Computed values

Compound	System	Theory	³⁵Cl quadrupole coupling constant [MHz]	Spin density integrated over the atom's Voronoi cell [electrons]
Si	substitutional chlorine, charge +2, spin 1/2, about C2v symmetry, nucleus: Cl with 2 Si at 2.39 to 2.47 Å, part of the defect, 2.97 Å from the atom with the most spin	DD-PBE0 on HSE06 geometries	-23.9	0.053